## MoTaS4, 2D slab, biaxially strained in plane by +3%
GGA-PBEsol results
WF: 6.1 eV